DFT results

With r2SCAN meta-GGA, we obtain for tetragonal Ga$_{2}$LaZn$_{2}$ in I4/mmm a surface energy of the most stable facet and termination of 1.10 J m⁻² and a work function Φ for the most stable facet and termination of 3.95 eV.